Simulation summary

formula; space group; system; functional; mean outward shift of the defect site's first shell of neighbours [Å]; largest shift of a host atom [Å]
CaRh2Ge2; P4/nmm; neutral Ca vacancy, 30-atom cell; DFT-r2SCAN; -0.015; 0.052